Calculated properties

Ga2 Rh1 Sc3 in P4/mmm | optB88-vdW (remark: doubtful: it includes the strain energy of another functional's geometry) | formation energy per atom: -0.78 eV per atom
Au1 Ru2 Y3 in P4/mmm | DFT (LDA) (remark: doubtful: it includes the strain energy of another functional's geometry) | formation energy per atom: -0.52 eV per atom
Fe1 Ir1 Si2 Y1 in I-4m2 | DFT (PBEsol) | formation energy per atom: -0.96 eV per atom
Ta2Nb3Te4 in Cm | DFT (LDA) (remark: doubtful: it includes the strain energy of another functional's geometry) | formation energy per atom: -0.32 eV per atom
Ge1 S1 Se1 Sn1 in P21/m, two-dimensional crystal, 1-layer-thick film | rev-vdW-DF2 | formation energy per atom: -0.36 eV per atom
Fe2P in Pnma | DFT (PBEsol) | formation energy per atom: -0.60 eV per atom; vs measured: Fe2P (P-62m): formation enthalpy = -39 kcal/mol (298 K)
Ag2 Al1 Cu1 Sn1 in Fmm2 | MACE-MPA-0 (machine-learned potential) (remark: doubtful: it includes the strain energy of another functional's geometry) | formation energy per atom: 0.11 eV per atom
Cd1 Hg2 Se5 Zn2 in Imm2 | vdW-DF2 (remark: doubtful: it includes the strain energy of another functional's geometry) | formation energy per atom: -0.46 eV per atom